Computed values

rutile SnO2 (P42/mnm), Nb on Sn's site next to a vacancy of Sn, charge -2, spin 1/2, about C1 symmetry, nucleus: Sn with 6 O at 1.93 to 2.12 Å, 2.1 Å from the atom with the most spin; r2SCAN on HSE06 geometries (remark: the isotropic part lacks core polarization); isotropic ¹¹⁹Sn hyperfine coupling a: 172 MHz; axial ¹¹⁹Sn hyperfine coupling b (A∥ = a + 2b): 6.03 MHz